Calculated properties

an O vacancy with added 2 H near the interface of Al2O3 on As-terminated In0.5Ga0.5As(001), 1.0 Å into the amorphous Al2O3 from interface 1, the upper As-terminated (001) face of In0.5Ga0.5As against Al2O3
functional: HSE06
remark: one site in one model; includes a wider rearrangement of the stack; not checked against measurements
EB (positive = exothermic binding) from 2 atomic H, same charge 0 on both sides of the reaction: 4.39 eV
binding energy of 2 H atoms with respect to free atoms, positive for bound, Fermi level at the In0.5Ga0.5As valence-band edge: 4.39 eV
energy released on binding 2 free H atoms, EF at mid-gap of In0.5Ga0.5As: 4.39 eV
dissociation energy into 2 free H atoms, Fermi level at the CBM of In0.5Ga0.5As: 4.39 eV

gaseous Si(OH)2(OMe)2, name: dihydroxydimethoxysilane
functional: G0W0@ωB97X-D3(BJ)//ωB97X-D3(BJ)
vertical ionization energy from occupied level 1 (counted from the HOMO, degenerate levels as one): 11.2 eV
vertical ionization energy from occupied level 2 (counted from the HOMO, degenerate levels as one): 11.9 eV
vertical ionization energy from occupied level 3 (counted from the HOMO, degenerate levels as one): 12.8 eV
vertical ionization energy from occupied level 4 (counted from the HOMO, degenerate levels as one): 13.6 eV
vertical ionization energy from occupied level 5 (counted from the HOMO, degenerate levels as one): 13.9 eV
vertical ionization energy from occupied level 6 (counted from the HOMO, degenerate levels as one): 15.2 eV

MFM capacitor at 0 V (ferroelectric: Pca21 Hf0.5Zr0.5O2 (001), both electrodes: Si-terminated CoSi2 (001)), 8 cation planes thick, ordered alloy, fluorite-type CoSi2 strained to fit the film, abrupt single-domain model, polarization counted from cubic fluorite, with 1/2 O removed and 1/2 F added for each outermost cation at its top interface, polarized away from the top interface
functional: LDA on r2SCAN+rVV10 geometries
remark: the same calculation in HSE06 missed its lab check; the electrode is strained by up to 5.1%
n-type SBH (polarization away from the interface): 0.90 eV
n-type SBH (polarization into the interface): 1.22 eV
depth of the valence-band maximum below the electrode Fermi level (P away from the interface): 3.08 eV
p-type SBH (polarization into the interface): 2.76 eV

rutile TiO2 in P4_2/mnm, Cr_Ti center, spin state with total moment 0 μB for defect charge +2 and 1 μB for defect charge +1
functional: DD-r2SCAN
remark: a lower electronic state was found; depends on the cell's size; the host also self-traps holes; such values missed their lab check
vertical hole photoionization energy of the defect in charge state +2: 1.61 eV

Sn diffusion along the Σ5 (310)[001] symmetric tilt grain boundary in fcc Rh
functional: PBEsol
remark: the same calculation in r2SCAN missed its lab check
solute segregation energy from the preferred site in bulk rhodium (negative for binding): -0.64 eV

gaseous Ga(acac)3, name: tris(acetylacetonato)gallium
functional: G0W0@ωB97X-D3(BJ)//ωB97X-D3(BJ)
remark: not checked against measurements
vertical ionization energy from occupied level 8 (counted from the HOMO, degenerate levels as one): 12.5 eV
vertical ionization energy from occupied level 9 (counted from the HOMO, degenerate levels as one): 12.8 eV
vertical ionization energy from occupied level 10 (counted from the HOMO, degenerate levels as one): 13.4 eV
vertical ionization energy from occupied level 11 (counted from the HOMO, degenerate levels as one): 13.6 eV
vertical ionization energy from occupied level 12 (counted from the HOMO, degenerate levels as one): 14.2 eV
vertical ionization energy from occupied level 13 (counted from the HOMO, degenerate levels as one): 14.3 eV

SiO2(101) surface in the α-cristobalite phase with a silanol number of 4.9 OH/nm² (single silanols), etch step (*NH)SiF2(CH3) + HF(g) → *NH2 + SiF3(CH3)(g) (HF breaking the last Si-N back bond), computational cell spanning 1.63 nm² in the surface plane
functional: transition-state theory on RPBE//r2SCAN+rVV10
remark: r2SCAN+rVV10 missed its lab check on barriers
base-10 logarithm of the reaction rate in s⁻¹ per unoccupied site, starting from the gaseous reactant at 1 Torr and 25 °C: -6.3
base-10 logarithm of the reaction rate in s⁻¹ per unoccupied site, starting from the gaseous reactant at 1 Torr and 250 °C: -2.8
base-10 logarithm of the reaction rate in s⁻¹ per unoccupied site, starting from the gaseous reactant at 1 Torr and 600 °C: -0.9
log10(k/s⁻¹) for barrier crossing from the adsorbed state at 25 °C: 0.9
log10(k/s⁻¹) for barrier crossing from the adsorbed state at 250 °C: 5.7

wurtzite GaN in P6_3mc, Fe_Ga-Zn_Ga, M_tot = 4 μ_B at q = 0, M_tot = 5 μ_B at q = -1, metastable state at q = 0
functional: r2SCAN
remark: such values missed their lab check
free-to-bound emission linewidth at 0 K (electron capture in charge state 0): 0.40 eV

TiSi in Pnma, Ta impurity, chemical-potential range limited by precipitation of the pure elements or by vacancies forming spontaneously, without other compounds as competing phases
functional: r2SCAN
remark: this method missed its lab check
Q (V_Ti mechanism, equilibrium, Ti-rich, from the most stable site): 7.39 eV
activation energy for Ti-vacancy-mediated diffusion at equilibrium under Si-rich conditions, referenced to the most stable site: 5.78 eV

aqueous species TiO(C2H4O2)2(H2O)3²⁺, octahedral, singlet, ligand bound by 2 carboxyl O, protonated at carboxyl O ×2; ligand, in any protonation state: acetate
functional: ωB97M-V/SMD//B3LYP-D4 with 12 explicit outer waters
intrinsic atomic orbital charge summed over the explicit outer waters: 0.67 e

amorphous Al2O3 with 7.2 OH per nm², band of the bend of OH bonded to two Al (the 3rd highest in wavenumber of 4 such; one mode per cell) at the reacting site after the step O-H* + HfCl4 → O-HfCl3* + HCl, 1.1 nm² cell
functional: r2SCAN+rVV10
remark: such values missed their lab check in r2SCAN+rVV10; one small patch, and a learned potential made the glass; other bonds also changed, which the equation doesn't show; the product may have lower forms
harmonic wavenumber: 858 cm⁻¹
harmonic frequency ω of the deuterated analog (D for H): 662 cm⁻¹

amorphous In-Zn-O with In:Zn = 1:3, O atom (bonded to 2 In and 2 Zn; 2.56 Å from the defect) at interstitial H (charge -1; as a hydroxyl; nearest metals Zn at 2.5 Å, Zn at 2.6 Å, Zn at 2.7 Å, Zn at 2.7 Å and In at 2.9 Å)
functional: r2SCAN
remark: such values missed their lab check; a learned potential made the glass; it may ionize in a larger cell; metals trap two of the electrons, and in HSE06 such forms are almost never as stable as charge +1; includes a lasting rearrangement of the glass
¹⁷O quadrupole coupling C_Q (eQV_zz/h): -2.97 MHz
η (EFG): 0.54

OH-terminated m-HfO2(001) (7.6 bridging OH nm⁻²), Zr atom (in C8H26N4Zr; bonded to 4 N, and to 2 O of the surface) of reacted Zr(NMe2)4 (turned into C8H26N4Zr (with H2 from the slab, on O)), at a coverage of 0.95/nm²
functional: PBEsol ΔSCF on r2SCAN+rVV10 geometries
remark: not checked against measurements; other products may be lower; less sure for a transition metal in a compound
Zr 3d5/2 chemical shift relative to Zr bonded to 4 N in gaseous Zr(N(CH3)2)4: 1.11 eV

surface reaction Si2Cl6* → SiCl2SiCl3* + Cl* over IrSi(011), Si-terminated, axes b < a < c, with a preadsorbed P density of 10.2 per nm², 1.57 nm² of surface per periodic cell
functional: r2SCAN+rVV10//rev-vdW-DF2
remark: the same calculation in rev-vdW-DF2 missed its lab check on clean surfaces' barriers; the saddle has no imaginary mode on a rigid slab; DFT didn't follow the whole path; it binds differently on the clean surface
change in transition-state energy from the clean surface, with both energies relative to the gas: 0.04 eV

hydrogenated amorphous silicon carbonitride (SiCN:H) with 21% H (modelled as Si46N32C26H28), reaction Si-C + H2 → Si-H + H-C of one molecule with one Si-C bond, at one 2.03 Å bond picked for a low transition state, with the attacked Si bonded to 2 N and 2 C, and the leaving C to 4 Si at angles of 112°, 121° and 131° to the bond
functional: PBE0-D3(BJ) on r2SCAN+rVV10 geometries
remark: barely checked against measurements; the glass is a bond-switching model; other bonds change too; this glass's gap and easiest reactions may be those of defects; probably about 0.2 eV too low, to judge by coupled cluster on molecules
energy of the activated complex relative to the free gas and the bare glass: 1.26 eV
activation energy relative to the molecule's lowest-energy state next to the bond: 1.29 eV

CH3CHNCH3 on the Ni/Si-terminated NiSi(010) surface (b < a < c setting)
functional: r2SCAN+rVV10//rev-vdW-DF2
remark: the same calculation in rev-vdW-DF2 missed its lab check on binding energies
harmonic ΔG_ads at 200 °C, 10 Pa: -1.16 eV
harmonic ΔG_ads at 300 °C, 10 Pa: -0.87 eV
harmonic ΔG_ads at 400 °C, 10 Pa: -0.58 eV

perovskite BaZrO3 with 2 La substituting for Ba and 1 Ba vacancy per 8 formula units, most favorable arrangement found, cell and ions relaxed, space group Pm, pseudo-cubic axes with a ≤ b ≤ c, monodomain fixed-strain response at 0 K
functional: PBEsol
remark: the same calculation in r2SCAN+rVV10 missed its lab check; the cell is polar, so this may be a frozen ferroelectric's response
mean static relative permittivity: 43.8
total (electronic + ionic) dielectric constant along a: 57.3
static dielectric tensor component εbb: 37.0
static εr along c: 37.0

diffusive transport of magnesium along the Σ3[1-10](111) symmetric tilt GB in molybdenum (bcc)
functional: PBEsol
remark: the same calculation in r2SCAN missed its lab check
relative energy of substitutional Mg, referenced to the most stable Mg state there: 0.00 eV
energy of the Mg–vacancy complex on Mo sites above the most stable Mg configuration there: 0.97 eV
energy difference between the Mg interstitial or interstitialcy and the most stable state of Mg there: 1.03 eV

amorphous In-Ga-Zn-O (In:Ga:Zn = 2:1:3), O atom (bonded to 1 In and 2 Zn; to 1 In and 3 Zn without the defect; 3.48 Å from the defect) at an O vacancy (charge +2; the missing O was bonded to 1 In, 1 Ga and 2 Zn; nearest metals Zn at 2.1 Å, Zn at 2.3 Å, In at 2.4 Å, Ga at 2.4 Å and Zn at 3.3 Å)
functional: HSE06 on r2SCAN geometries
remark: such values missed their lab check; a learned potential made the glass
¹⁷O quadrupole coupling C_Q (eQV_zz/h): 2.86 MHz

Sb_Ti-doped TiO2 anatase (I41/amd) at 3.12% Ti-site occupancy (9.1×10^20 cm^-3), periodic charge-neutral doping, pristine r2SCAN lattice constants, SOC not included
functional: TASK on r2SCAN geometries
remark: the same calculation in HSE06 missed its lab check
calculated carrier-induced bandgap shift at matched electron density (undoped host, uniform neutralising background): 0.050 eV
conductivity effective mass of the undoped host with an equal electron concentration in jellium: 0.910 mₑ
unscreened free-carrier plasma energy of the undoped crystal with as many electrons and a uniform neutralising background: 1.18 eV

gaseous WO2, name: tungsten dioxide
functional: binary-encounter-Bethe (BEB) theory on G0W0 levels//ωB97X-D3(BJ)
remark: not checked against measurements; spin-contaminated
Maxwellian electron-impact ionization rate coefficient at Te = 2 eV: 3.2e-16 m³/s
Maxwellian electron-impact ionization rate coefficient at Te = 3 eV: 2.2e-15 m³/s
Maxwellian electron-impact ionization rate coefficient at Te = 5 eV: 1.3e-14 m³/s
Maxwellian electron-impact ionization rate coefficient at Te = 10 eV: 6e-14 m³/s

reactant adduct in the vapor-phase ligand-exchange step BBr2CH3 + Al(CH3)3 → BBr(CH3)2 + Al(CH3)2Br, spin singlet
functional: ωB97X-D3(BJ)
Mayer bond order of the additional B–Al bond between the two reactants: 0.26
overall charge on the first reactant's atoms by Hirshfeld (stockholder) partitioning: -0.22 e

zinc-blende SiGe in F-43m, B on Ge's site next to Sb on Si's site, an ordered alloy, charge 0, C3v symmetry, local vibrational mode: the 3rd highest of 3, 2-fold degenerate, in a phonon gap
functional: PBEsol at r2SCAN's lattice
remark: its lab check passed, but had no case like this
vibrational wavenumber in the harmonic approximation using a cell with 64 sites and a single k point: 281 cm⁻¹

reaction ZrCp2Cl2* + SiI3* → ZrCp2Cl* + SiClI3* on Si-terminated ZrSi2(021) (axes c < a < b)
functional: rev-vdW-DF2
remark: this method puts whole depositions too far uphill
reaction energy with each species adsorbed separately: 1.22 eV

free-standing rutile (P42/mnm) TiO2(110) slab with 6 cation layers, p(2×1), clean surfaces, 1 substitutional Mg at Ti sites with 1 O vacancy per 38 Å² cell, dopants in the surface cation layer
functional: LDA on r2SCAN+rVV10 geometries
remark: not checked against measurements
solution energy (taking up rock-salt MgO and giving off rutile TiO2): 1.032 eV per Mg
E_vac offset change vs. undoped film (dopant-side face − far face): -0.54 eV

gaseous Ru(acac)2(cod), name: bis(acetylacetonato)(1,5-cyclooctadiene)ruthenium
functional: B2GP-PLYP-D3(BJ)//ωB97X-D3(BJ)
remark: not checked against measurements
ionization energy without geometry relaxation: 6.85 eV
adiabatic IP: 6.51 eV
AEA: 0.87 eV
anion vertical detachment energy: 2.47 eV

TiAl3 in I4/mmm, D0₂₂, [001] uniaxial-stress tension (transverse and shear stresses zero)
functional: r2SCAN
[100] lateral strain at a longitudinal tensile strain of 1%: -0.2 %
[100] lateral strain at a longitudinal tensile strain of 2.5%: -0.4 %
[100] lateral strain at a longitudinal tensile strain of 5%: -0.6 %
[100] lateral strain at a longitudinal tensile strain of 7.5%: -0.8 %
[100] lateral strain at a longitudinal tensile strain of 10%: -1.0 %
[100] lateral strain at a longitudinal tensile strain of 12.5%: -1.2 %

4H-SiC in P6_3mc, Ga_Si-H_i, 4H polytype, charge 0, on the Si site with 4 C at 1.89 to 1.90 Å, atom: C with 3 Si at 1.85 to 1.86 Å and 1 Ga at 1.92 Å, 1.9 Å from the defect
functional: r2SCAN ΔSCF
remark: such values missed their lab check
C 1s binding energy shift with respect to the corresponding site in the pristine bulk: -0.29 eV
C 1s core-level binding energy shift relative to the average over C sites in the perfect crystal: -0.27 eV
initial-state contribution to the C 1s core-level shift relative to the same site in the perfect crystal: -0.24 eV
core-hole screening component of the carbon 1s XPS chemical shift vs. the same crystallographic site in the defect-free crystal: -0.05 eV

subsurface interstitial H under the Ru(10-11) surface, 1.5 H atoms/nm², most stable site 2.15 to 4.3 Å deep
functional: r2SCAN+rVV10 on rescaled rev-vdW-DF2 geometries
remark: the same calculation in rev-vdW-DF2 missed its lab check on pure metals
E − E(H on surface): 0.99 eV

fluorinated wurtzite ZnO(10-10), with 11.9 F per nm², reaction Zn(acnac)2* → Zn vacancy + Zn(acnac)2(g) (acnac = 4-iminopent-2-en-2-olate) at a top Zn atom (originally bonded to 4 F and 1 O), 1.34 nm² cell
functional: RPBE//r2SCAN+rVV10
remark: not checked against measurements; the surface is metastable, as it has a lower form
desorption energy of the etching product: 0.23 eV

amorphous Ga-Zn-O with Ga:Zn = 1:5, O atom (bonded to 3 Zn; 2.91 Å from the defect) at an O vacancy holding one H (charge -1; as H on metal; the missing O was bonded to 4 Zn; nearest metals Zn at 1.6 Å, Zn at 1.8 Å, Zn at 1.8 Å, Zn at 2.5 Å and Zn at 3.4 Å)
functional: r2SCAN
remark: not checked against measurements; a learned potential made the glass; metals trap two of the electrons, and in HSE06 such forms are almost never as stable as charge +1; without the cell's charged background, about 0.2 eV higher per unit of positive charge; with the core hole its sign may differ
initial-state oxygen 1s core-electron binding energy minus its mean value in the film without defects: -0.96 eV
initial-state ΔBE(O 1s) vs. the same atom without the defect: -0.04 eV

interstitial H near the interface of SiO2 on the polar faces of 4H-SiC (model 3), 5.0 Å into the amorphous SiO2 from interface 1, the Si face, (0001), of 4H-SiC against SiO2, bonded to 1 O at charge +1, bonded to 1 Si at charge -1
functional: HSE06
remark: one site in one model; a metastable level; this method missed its lab check; includes rebonding
mass-weighted atomic displacement on charge capture or emission, ΔQ (0/-1): 7.9 amu^½ Å